Calculated properties

| Compound | Symmetry | Case | Functional | Remark | Result |
|---|---|---|---|---|---|
| Ge | - | interstitial vanadium atom, at the measured lattice, charge +1, spin 2, about Td symmetry, nucleus: Ge with 4 Ge at 2.45 to 2.51 Å and 1 V at 2.85 Å, 2.85 Å from the atom with the most spin, mean of 6 alike | HSE06 | a mean over unlike nuclei or directions; the isotropic part lacks core polarization | ⁷³Ge Fermi contact hyperfine interaction 0.19 MHz; ⁷³Ge axial hyperfine parameter b (defined by A∥ = a + 2b) -0.87 MHz |
| h-BN | No. 194 | O–C defect pair (O_N–C_N), at the experimental lattice constants, +1 charge state, spin-1/2, near-Cs symmetry | HSE06 | - | combined contribution of all boron atoms to the net spin magnetisation 0.14 electrons; combined contribution of all carbon atoms to the net spin magnetisation 0.60 electrons; combined contribution of all nitrogen atoms to the net spin magnetisation 0.26 electrons; combined contribution of all oxygen atoms to the net spin magnetisation 0.01 electrons |
| Zn-doped Σ7 (0001) twist grain boundary of hcp Ru | - | replacing Ru, 0.75 solute atoms per nm² | LAK + Landauer transport | the same calculation in r2SCAN missed its lab check on pure metals' clean boundaries; may not be converged | change in specific resistance relative to the clean grain boundary 0.048 fΩ m²; RA 0.681 fΩ m²; mean electron reflectivity 53.5 %; specific Landauer conductance (per unit area) 0.7865 ×10¹⁵ S/m² |
| substrate-free HfO2 film with a thickness of 8 cation layers, cut parallel to the (011) plane of the polar Pca21 crystal | - | polar along c, 1 × (2 N in place of 3 O) on each face of the 37 Å² cell | HSE06 on r2SCAN+rVV10 geometries | not checked against measurements | vacuum level (VL) offset of the +P face with respect to the −P face -0.75 eV |
| splitting of surface-bound SiH2Cl2 into surface-bound SiHCl2 and H on the Co/Si-terminated (100) face of CoSi already carrying 8.5 adsorbed chlorine atoms per square nanometer | - | A = 1.17 nm² | rev-vdW-DF2 | this method missed its lab check on clean surfaces' barriers; the surface itself rearranges; getting through the layer probably has a higher barrier | activation barrier for the back reaction starting from separately adsorbed products 0.01 eV |
| SnS-type SiGeSeTe monolayer with Si and Se on top and Ge and Te on the bottom | - | undisplaced configuration, lattice relaxed independently | LDA | not checked against measurements; the gap closes away from the polar form, so it's sensitive to the k-mesh; the gap closes, so it's sensitive to the k-mesh | energy relative to the polar phase 76.31 meV per 4-atom cell |
| intact Si–O bond near the interface between SiO2 and 4H-SiC(11-20) | - | 0.2 Å into the 4H-SiC from interface 1, total charge 0, reaction: Si-O + H2O → Si-OH + H-O | r2SCAN | one path at one site in one model; may include a change elsewhere in the stack; not checked against measurements | relative energy of the initial state (zero: separated neutral site and H2O gas molecule) -0.33 eV; ΔETS vs. neutral site + H2O(g) 3.15 eV |
| clean Mo(110) surface | - | C atom (bonded to 2 C and Si, and to Mo of the surface) of intact adsorbed SiPh(OMe)3, adsorbed at an areal density of 0.65/nm² | r2SCAN on r2SCAN+rVV10 geometries | - | ground-state Bader charge of C -0.95 e; QTAIM charge of C in the presence of the core hole, including the hole's charge -1.59 e; ΔN_Bader of the adsorbate (core-hole state minus ground state, overestimates charge transfer) 0.83 |
| Al2Sc | No. 227 | free-standing 1.09 nm thick (111) film, [1-21] transport at 300 K, 9 atomic layers, two Al-terminated surfaces with an as-cut outer Al–Sc interlayer distance of 1.64 Å | PBEsol on rescaled r2SCAN geometries | not checked against measurements | ballistic conductance per width G/W at -0.2 eV relative to the Fermi level 8.24 G₀/nm; ballistic conductance per width G/W at -0.1 eV relative to the Fermi level 7.63 G₀/nm; ballistic conductance per width G/W at +0.1 eV relative to the Fermi level 6.39 G₀/nm; ballistic conductance per width G/W at +0.2 eV relative to the Fermi level 4.87 G₀/nm |
| amorphous InGaZnO_x (In/Ga/Zn molar ratio 1/2/1) | - | Ga atom (neighbours O at 1.85, 1.88 and 1.93 Å; nearest metal Ga at 3.09 Å; 1.75 Å from the defect) with the most spin in its sphere at an O vacancy holding one H (charge 0; as H on metal; the missing O was bonded to 1 In, 2 Ga and 1 Zn; nearest metals Ga at 1.8 Å, In at 1.9 Å, Zn at 2.6 Å, Ga at 2.6 Å and In at 3.6 Å) | LAK on r2SCAN geometries | a learned potential made the glass; this form is never the stable one in HSE06 | local s spin magnetization inside the PAW sphere 0.090 electrons; p-projected spin density integrated over the atomic PAW sphere 0.088 electrons; net spin of d character in the atom's projector augmented-wave sphere 0.006 electrons |
| amorphous GeSe | - | reaction Ge-Ge + HCl → Ge-Cl + H-Ge of one molecule with one Ge-Ge bond, at one 2.6 Å bond picked for a low transition state, with the attacked Ge bonded to 3 Se and 1 Ge, and the leaving Ge to 2 Se and 1 Ge at angles of 92° and 93° to the bond | rev-vdW-DF2 on r2SCAN+rVV10 geometries | barely checked against measurements; a learned potential made the glass; probably about 0.2 eV too low, to judge by coupled cluster on molecules; the highest of 2 saddles; the attacked bond doesn't fully break | TS energy (relative to the isolated molecule and bare glass) 0.83 eV; transition-state energy above the molecule's lowest state beside the bond 0.82 eV |
| amorphous InGaO_x (In/Ga = 1/1) | - | O atom (bonded to 3 In; 2.53 Å from the defect) at an O vacancy holding two H (charge 0; as two H on metals; the missing O was bonded to 3 Ga; nearest metals Ga at 1.6 Å, Ga at 2.1 Å, Ga at 2.4 Å, In at 3.3 Å and Ga at 3.4 Å) | HSE06 on r2SCAN geometries | such values missed their lab check; a learned potential made the glass; includes a lasting rearrangement of the glass | ¹⁷O quadrupole coupling C_Q (eQV_zz/h) 5.43 MHz |
| theta-Al2O3 | - | N–Hf defect pair (N_O–Hf_Al), -1 charge state, total spin 1/2, 6-fold coordinated Al site (mean Al–O distance 1.93 Å) and 4-fold coordinated O site (mean O–Al distance 1.93 Å), approximate point group Cs | HSE06 | - | combined contribution of all aluminum atoms to the net spin magnetisation 0.28 electrons; combined contribution of all hafnium atoms to the net spin magnetisation 0.37 electrons; combined contribution of all nitrogen atoms to the net spin magnetisation 0.00 electrons; combined contribution of all oxygen atoms to the net spin magnetisation 0.36 electrons |
| reaction Mo(C6H6)2* → Mo(cyclo[CCHCHCHCHCH])(C6H6)* + H* on Mo/N-terminated β-Mo2N(001) | - | - | harmonic transition-state theory on rev-vdW-DF2 | this method missed its lab check on barriers; an adsorbed state has a lower form, perhaps behind a barrier | log10 k_fwd (s⁻¹) at 200 °C 11.1; log10 k_fwd (s⁻¹) at 300 °C 11.5; log10 k_fwd (s⁻¹) at 400 °C 11.8 |
| AlN(0001) with a 75:25 OH/H2O termination of the top Al atoms | - | recoil ejection of N from the surface, 1.00 nm² slab at 0 K, N launched at 16.32 eV along the outward normal from 2.87 Å below the top atom, 4 bonds to substrate Al, single run | r2SCAN molecular dynamics | - | vertical rise Δz of N at 41.99 fs 3.51 Å; vertical rise Δz of N at 52.49 fs 4.03 Å; vertical rise Δz of N at 62.86 fs 4.52 Å; vertical rise Δz of N at 74.76 fs 5.06 Å; vertical rise Δz of N at 85.64 fs 5.55 Å |
| bare monoclinic ZrO2(-111) | - | O atom (bonded to O, and to O of the surface) of intact adsorbed O3, coverage 0.75 per nm² | HSE06 ΔSCF on r2SCAN+rVV10 geometries | not checked against measurements; less sure, as electrons probably drifted into a level that the hole pulls down | O 1s core-level shift (CLS) from O bonded to O in the free O3 molecule -1.59 eV |
| InAl3As4 | No. 215 | Ga at the In position, ordered compound, μi set to the pure elements | r2SCAN with HSE06 band edges | not checked against measurements | E_form (EF at midgap) -0.18 eV; energetically most favorable charge state, Fermi level halfway between VBM and CBM 0.00 e |
| amorphous In-Zn oxide (In:Zn = 5:1) | - | Zn atom (bonded to 5 O; 3.15 Å from the defect) at an O vacancy (charge 0; the missing O was bonded to 2 In and 1 Zn; nearest metals In at 1.2 Å, In at 2.1 Å, Zn at 2.2 Å, Zn at 3.1 Å and In at 3.4 Å) | LAK on r2SCAN geometries | such values missed their lab check; a learned potential made the glass; the sign means little, as η is near 1 | ⁶⁷Zn NMR quadrupolar coupling parameter C_Q -9.1 MHz |
| V_O–N complex near the a-ZrO2/a-SiO2 interface | - | at a depth of 0.3 Å in amorphous ZrO2 from interface 1 | HSE06 | one site in one model; a metastable level; the passivant doesn't stay bonded at the defect; includes a wider rearrangement of the stack; an unsure charge correction; this method missed its lab check | +5/+4 CTL referenced to the VBM of amorphous ZrO2 1.59 eV |
| amorphous InGaZnO4 surface model (OH coverage = 6.9 nm⁻²) | - | band of the umbrella of CH3 bonded to Al (one mode per cell) at the reacting site before the step O-AlMe(OiPr)* + H2O → O-Al(OH)(OiPr)* + CH4 (earlier: AlMe2(OiPr) monomer binds at O-H and loses Me as CH4), simulation cell of 1.2 nm² | r2SCAN+rVV10 | not checked against measurements; one small patch, and a learned potential made the glass | infrared intensity I⊥ (per cell, field perpendicular to the surface plane) 20 km/mol |
| the gas-phase reaction Si(CH3)2(N(CH3)2)2 + Si(NH2)(OSiH3)3 → Si(CH3)2(NH2)(N(CH3)2) + Si(OSiH3)3(N(CH3)2) | - | second reactant: a molecular model of an amino group on oxide; surface modeled: silicon oxynitride | ωB97M-V//ωB97X-D3(BJ) | not checked against measurements | ΔH of reaction at 298 K -0.3 kJ mol⁻¹; reaction Gibbs free energy (T = 100 °C, p = 1 bar) -2.3 kJ mol⁻¹; reaction Gibbs free energy (T = 200 °C, p = 1 bar) -3.1 kJ mol⁻¹; reaction Gibbs free energy (T = 300 °C, p = 1 bar) -3.9 kJ mol⁻¹; reaction Gibbs free energy (T = 400 °C, p = 1 bar) -4.7 kJ mol⁻¹ |
| (100) face of β-ZrF4 | - | ligand transfer F* + SiCl3(CH3) → Cl* + SiFCl2(CH3), which hands Cl to a top Zr atom (originally bonded to 6 F), cell area 1.54 nm² | transition-state theory on ωB97M-V//r2SCAN+rVV10 | r2SCAN+rVV10 missed its lab check on barriers | log10 of the pseudo-first-order rate constant in s⁻¹ per free site, from the gas at 1 Torr and 150 °C -3.2; log10 of the pseudo-first-order rate constant in s⁻¹ per free site, from the gas at 1 Torr and 250 °C -2.6; log10 of the pseudo-first-order rate constant in s⁻¹ per free site, from the gas at 1 Torr and 350 °C -2.2; base-10 logarithm of the forward rate constant in s⁻¹ at 150 °C, with the adsorbed state as the initial state 1.1; base-10 logarithm of the forward rate constant in s⁻¹ at 250 °C, with the adsorbed state as the initial state 3.2; base-10 logarithm of the forward rate constant in s⁻¹ at 350 °C, with the adsorbed state as the initial state 4.5 |
| BiSbTe3 | No. 10 | interstitial O atom, ordered phase of the alloy | r2SCAN+rVV10 with HSE06 band edges | a lower state may be missing; a further charge may be stable; this method missed its lab check | highest stable charge state 0.00 e; lowest stable charge state -2 e |
| clean GaAs(110) surface | - | reaction GaCl3(g) → GaCl2* + Cl* (dissociative adsorption; GaCl2 goes to the Ga atom and Cl to the As atom) at two top atoms that face each other across a trough (bare Ga and bare As), surface supercell of 1.35 nm² | r2SCAN+rVV10 | - | length of the newly formed Ga-Ga bond in the product 2.54 Å; d(Cl-As) of the new bond, product 2.19 Å |
| Si | Fd-3m | Mg on Si's site at the 90° Shockley partial, Burgers vector 1/6⟨112⟩, line along ⟨110⟩, glide plane (111), core structure: glide set, with the single-period reconstruction, one defect per 15.4 Å of line | r2SCAN | not checked against measurements | ε(+1/0) − E_VBM in the bulk 0.08 eV; ε(0/-1) − E_VBM in the bulk 0.28 eV; ε(-1/-2) − E_VBM in the bulk 0.60 eV |
| cubic ZnS | - | vacancy–Ag defect pair (v_Zn–Ag_Zn), most stable geometry for each charge state | HSE06 | not checked against measurements | charge-state -2 relaxation volume, Fermi level pinned to the valence band edge 0.3 Å³; relaxation volume (charge state -2, electron reservoir at the CBM) -20.0 Å³; lowest (most negative or least positive) strain derivative of the formation energy among defect orientations, (001) biaxial tension, charge state -2, Fermi level at the valence band maximum -13 meV/%; upper bound over defect orientations of the formation energy change per unit tensile biaxial strain in the (001) plane, charge -2, Fermi level at VBM 22 meV/%; strain derivative of the defect formation energy for uniaxial stress along [110] (tensile strain positive), charge state -2, EF at the VBM, minimum over defect orientations -10 meV/%; maximum strain derivative of the defect formation energy over orientations, uniaxial tension along [110], charge state -2, Fermi level at the VBM 32 meV/% |
| vacancy-compensated La-doped Pca2₁ ZrO2, La on 6.25% of cation sites and vacancies on 1.56% of O sites | - | (111) film, 0% biaxial strain, Zr30La2O63 SQS cell, homogeneous polarization switching with polar and spacer layers interchanged | r2SCAN | the same calculation in r2SCAN+rVV10 missed its lab check; real films switch at far lower fields | intrinsic coercive field from max. dE/dP along the path, forward switching 7.9 MV/cm; intrinsic Ec from the steepest slope of the path (backward) 2.7 MV/cm |
| TaB2 | No. 191 | C trapped at a vacancy of B, C at a site neighboring 3 B | RPBE on rescaled r2SCAN geometries | not checked against measurements; the real crystal is probably full of vacancies, unlike this ideal one | ZPE-uncorrected E_bind(C_i–vacancy) with attraction taken as positive 2.10 eV; energy released when the vacancy captures an interstitial C atom (positive if exothermic, with r²SCAN zero-point correction) 2.15 eV |
| Si(SiH3)3–Cl + HF reaction in water (Si–Cl cleavage, cluster model of Si following a halogen etch) | - | 4 extra explicit H2O, [etchant] = 1 M, associative pathway | ωB97M-V/SMD//B3LYP-D4 | this method missed its lab check | relative electronic energy of the pre-reactive complex (separated reactants set to zero) -30.1 kJ mol⁻¹; ΔEel(separated reactants → TS1, Si–F formation + H transfer) -26.8 kJ mol⁻¹; electronic energy of the adduct intermediate relative to the separated reactants -58.4 kJ mol⁻¹; electronic energy ΔE of the second TS (rupture of the Si–Cl bond) measured from the separated reactants -42.0 kJ mol⁻¹; electronic energy of the product complex relative to the isolated reactants -76.7 kJ mol⁻¹ |
| polar orthorhombic (Pca21) Hf0.5Zr0.5O2 with Al on 3.12% of the cation sites and H on 1.56% of the anion sites | - | stress-free, one quasi-random Zr16Hf15AlO63H cell, single domain, axis 1 the long one and 3 along the polarization as counted from fluorite | r2SCAN+rVV10 | not checked against measurements | e33 piezoelectric coefficient -1.65 C m⁻²; e31 piezoelectric coefficient -1.65 C m⁻²; e32 piezoelectric coefficient -1.66 C m⁻²; e15 piezoelectric coefficient -0.26 C m⁻²; e24 piezoelectric coefficient 0.68 C m⁻² |
| galena (PbS) | Fm-3m | interstitial Ru | r2SCAN+rVV10 | - | nearest-neighbour Ru–S distance, charge state +3 2.38 Å |
| FSG dielectric (SiOF) with [F] = 7 at.% (Si36F8O68) | - | reaction Si-O + H2S → Si-SH + H-O of one molecule with one Si-O bond, attack at the Si of one SiO4 unit, 1.61 Å bond taken as typical, leaving O shared by 2 Si with a bridging angle of 168° | PBE0-D3(BJ) on r2SCAN+rVV10 geometries | the same calculation in r2SCAN+rVV10 missed its lab check on reaction energies; the glass is a bond-switching model | E(product) − E(empty glass) − E(free molecule) 0.93 eV |